r2SCAN+rVV10 run on triclinic C20H14CdO10 (space group P-1) finished: elastic tensor component C44 = 4.9 GPa, elastic tensor component C55 = 13.0 GPa, elastic tensor component C66 = 11.2 GPa, elastic tensor component C14 = -3.1 GPa, elastic tensor component C15 = -3.4 GPa, elastic tensor component C16 = 9.4 GPa
r2SCAN run on orthorhombic BaZnIn2Sn intermetallic (space group Imm2) finished: elastic tensor component C44 = 27.7 GPa, elastic tensor component C55 = 25.0 GPa, elastic tensor component C66 = 27.5 GPa
r2SCAN run on rhombohedral cobalt germanide Co3Ge2 (space group R-3m) finished: elastic tensor component C11 = 293 GPa, elastic tensor component C12 = 109 GPa, elastic tensor component C13 = 85.9 GPa, elastic tensor component C33 = 238 GPa, elastic tensor component C44 = 74.3 GPa, elastic tensor component C14 = -11.3 GPa
r2SCAN+U run on triclinic barium titanium oxide BaTi11O20 (space group P-1) finished: elastic tensor component C11 = 225 GPa, elastic tensor component C12 = 92.7 GPa, elastic tensor component C13 = 123 GPa, elastic tensor component C22 = 285 GPa, elastic tensor component C23 = 108 GPa, elastic tensor component C33 = 261 GPa
r2SCAN+rVV10 run on orthorhombic CuInSTe (space group I212121) finished: elastic tensor component C44 = 29.7 GPa, elastic tensor component C55 = 31.4 GPa, elastic tensor component C66 = 35.2 GPa
r2SCAN run on orthorhombic Y2Al2Sn intermetallic (space group Cmmm) finished: elastic tensor component C44 = 38.8 GPa, elastic tensor component C55 = 70.4 GPa, elastic tensor component C66 = 60.8 GPa
r2SCAN+rVV10 run on triclinic C20H24F6N6O2Si (space group P-1) finished: elastic tensor component C24 = 2.0 GPa, elastic tensor component C25 = -1.6 GPa, elastic tensor component C26 = -1.8 GPa, elastic tensor component C34 = 1.3 GPa, elastic tensor component C35 = 4.3 GPa, elastic tensor component C36 = 1.0 GPa
r2SCAN run on monoclinic praseodymium molybdenum carbide Pr2Mo2C3 (space group P21/c) finished: elastic tensor component C11 = 255 GPa, elastic tensor component C12 = 121 GPa, elastic tensor component C13 = 102 GPa, elastic tensor component C22 = 238 GPa, elastic tensor component C23 = 107 GPa, elastic tensor component C33 = 229 GPa
r2SCAN+rVV10 run on triclinic (C4H6O2N2)(C2H2O4)·2H2O (space group P-1) finished: elastic tensor component C44 = 11.1 GPa, elastic tensor component C55 = 9.8 GPa, elastic tensor component C66 = 5.6 GPa, elastic tensor component C14 = -7.0 GPa, elastic tensor component C15 = -2.3 GPa, elastic tensor component C16 = 5.5 GPa
r2SCAN run on orthorhombic Zr3Pt3ZnIn2 intermetallic (space group Amm2) finished: elastic tensor component C11 = 182 GPa, elastic tensor component C12 = 112 GPa, elastic tensor component C13 = 121 GPa, elastic tensor component C22 = 243 GPa, elastic tensor component C23 = 112 GPa, elastic tensor component C33 = 249 GPa
r2SCAN run on AgInP2O7 (space group P21/c) finished: elastic tensor component C46 = -6.0 GPa
r2SCAN run on orthorhombic hafnium niobium carbide Hf2NbC3 (space group Immm) finished: elastic tensor component C44 = 194 GPa, elastic tensor component C55 = 229 GPa, elastic tensor component C66 = 195 GPa
r2SCAN+rVV10 run on Tl2RuCl6 (space group I4/mmm) finished: elastic tensor component C11 = 38.7 GPa, elastic tensor component C12 = 14.3 GPa, elastic tensor component C13 = 21.2 GPa, elastic tensor component C33 = 33.7 GPa, elastic tensor component C44 = 16.0 GPa, elastic tensor component C66 = 10.0 GPa
r2SCAN+rVV10 run on triclinic C13H15AlN2 (space group P-1) finished: elastic tensor component C24 = -2.6 GPa, elastic tensor component C25 = 1.1 GPa, elastic tensor component C26 = 0.7 GPa, elastic tensor component C34 = 4.6 GPa, elastic tensor component C35 = -1.2 GPa, elastic tensor component C36 = 2.6 GPa
r2SCAN run on CaPd2Zn3 (space group P6/mmm) finished: elastic tensor component C11 = 134 GPa, elastic tensor component C12 = 58.0 GPa, elastic tensor component C13 = 80.7 GPa, elastic tensor component C33 = 195 GPa, elastic tensor component C44 = 42.7 GPa
r2SCAN+U run on triclinic AsFeHLiO5 (space group P-1) finished: elastic tensor component C45 = 2.5 GPa, elastic tensor component C46 = -6.1 GPa, elastic tensor component C56 = -1.5 GPa
r2SCAN+U+rVV10 run on monoclinic molybdenum fluoride MoF5 (space group C2/m) finished: elastic tensor component C11 = 42.9 GPa, elastic tensor component C12 = 14.2 GPa, elastic tensor component C13 = 5.7 GPa, elastic tensor component C22 = 42.4 GPa, elastic tensor component C23 = 7.8 GPa, elastic tensor component C33 = 30.8 GPa
r2SCAN run on Y2MnGe2 (space group C2/m) finished: elastic tensor component C44 = 69.2 GPa, elastic tensor component C55 = 58.1 GPa, elastic tensor component C66 = 73.3 GPa, elastic tensor component C15 = -7.9 GPa, elastic tensor component C25 = -0.2 GPa, elastic tensor component C35 = 2.2 GPa
r2SCAN run on monoclinic strontium palladium tin oxide Sr2PdSnO6 (space group P21/c) finished: elastic tensor component C11 = 247 GPa, elastic tensor component C12 = 123 GPa, elastic tensor component C13 = 123 GPa, elastic tensor component C22 = 242 GPa, elastic tensor component C23 = 91.8 GPa, elastic tensor component C33 = 271 GPa
r2SCAN run on rhombohedral barium platinum fluoride BaPtF (space group R-3m) finished: elastic tensor component C11 = 141 GPa, elastic tensor component C12 = 82.5 GPa, elastic tensor component C13 = 35.8 GPa, elastic tensor component C33 = 114 GPa, elastic tensor component C44 = 21.7 GPa, elastic tensor component C14 = 3.0 GPa
r2SCAN run on rhombohedral CaPt2Zn intermetallic (space group R-3m) finished: elastic tensor component C11 = 229 GPa, elastic tensor component C12 = 88.4 GPa, elastic tensor component C13 = 84.1 GPa, elastic tensor component C33 = 225 GPa, elastic tensor component C44 = 43.7 GPa, elastic tensor component C14 = 6.0 GPa
r2SCAN+rVV10 run on La4BiAsSe2 (space group P2/m) finished: elastic tensor component C44 = 56.3 GPa, elastic tensor component C55 = 55.3 GPa, elastic tensor component C66 = 40.1 GPa, elastic tensor component C15 = -24.0 GPa, elastic tensor component C25 = 22.7 GPa, elastic tensor component C35 = 0.0 GPa
r2SCAN run on triclinic barium copper gallium fluoride Ba2Cu2GaF12 (space group P-1) finished: elastic tensor component C44 = 37.3 GPa, elastic tensor component C55 = 37.5 GPa, elastic tensor component C66 = 30.2 GPa, elastic tensor component C14 = -5.4 GPa, elastic tensor component C15 = 2.6 GPa, elastic tensor component C16 = 8.5 GPa
r2SCAN run on trigonal scandium indium oxide Sc2In4O9 (space group P-3c1) finished: elastic tensor component C11 = 303 GPa, elastic tensor component C12 = 158 GPa, elastic tensor component C13 = 122 GPa, elastic tensor component C33 = 241 GPa, elastic tensor component C44 = 71.9 GPa, elastic tensor component C14 = 7.7 GPa
r2SCAN run on tetragonal Sc5Zr4Zn intermetallic (space group P4/mmm) finished: elastic tensor component C11 = 124 GPa, elastic tensor component C12 = 33.5 GPa, elastic tensor component C13 = 57.1 GPa, elastic tensor component C33 = 105 GPa, elastic tensor component C44 = 50.7 GPa, elastic tensor component C66 = 32.3 GPa
r2SCAN+U run on CrNbO4 (space group Pbcn) finished: elastic tensor component C11 = 337 GPa, elastic tensor component C12 = 182 GPa, elastic tensor component C13 = 191 GPa, elastic tensor component C22 = 392 GPa, elastic tensor component C23 = 166 GPa, elastic tensor component C33 = 373 GPa
r2SCAN run on monoclinic Ag2F2O (space group C2/m) finished: elastic tensor component C46 = -0.9 GPa
r2SCAN run on orthorhombic ScHfZr4 intermetallic (space group Immm) finished: elastic tensor component C44 = 48.0 GPa, elastic tensor component C55 = 64.9 GPa, elastic tensor component C66 = 47.7 GPa
r2SCAN run on monoclinic scandium zirconium oxide Sc4ZrO (space group C2/c) finished: elastic tensor component C11 = 145 GPa, elastic tensor component C12 = 56.8 GPa, elastic tensor component C13 = 45.3 GPa, elastic tensor component C22 = 144 GPa, elastic tensor component C23 = 59.1 GPa, elastic tensor component C33 = 148 GPa
r2SCAN run on monoclinic ordered Cs1.5K0.5ZnSn (space group Pm) finished: elastic tensor component C11 = 21.1 GPa, elastic tensor component C12 = 6.6 GPa, elastic tensor component C13 = 11.6 GPa, elastic tensor component C22 = 19.3 GPa, elastic tensor component C23 = 12.4 GPa, elastic tensor component C33 = 18.1 GPa
r2SCAN run on trigonal zinc palladium fluoride Zn2PdF6 (space group P-31m) finished: elastic tensor component C11 = 161 GPa, elastic tensor component C12 = 95.1 GPa, elastic tensor component C13 = 83.1 GPa, elastic tensor component C33 = 101 GPa, elastic tensor component C44 = 46.7 GPa, elastic tensor component C15 = -10.8 GPa
r2SCAN run on monoclinic La2Mg3Co2Al intermetallic (space group Cm) finished: elastic tensor component C44 = 50.6 GPa, elastic tensor component C55 = 36.6 GPa, elastic tensor component C66 = 25.2 GPa, elastic tensor component C15 = -4.0 GPa, elastic tensor component C25 = 3.9 GPa, elastic tensor component C35 = -1.9 GPa